Calculated properties

Task: estimate the r2SCAN result for an In atom (bonded to 5 O; 3.39 Å from the defect) at interstitial H (charge -1; as H on metal; nearest metals Ga at 1.8 Å, In at 1.9 Å, Zn at 3.0 Å, In at 3.4 Å and In at 3.4 Å) in amorphous phase of In-Ga-Zn-O with 3:1:1 cation stoichiometry (remark: not checked against measurements; a learned potential made the glass; usually not the lowest form at this charge; without the cell's charged background, about 0.2 eV higher per unit of positive charge; with the core hole its sign may differ).
Answer: initial-state ΔBE(In 1s) vs. the In mean in the defect-free film 0.28 eV and In 1s binding energy shift without final-state effects, relative to the same atom in the absence of the defect 0.02 eV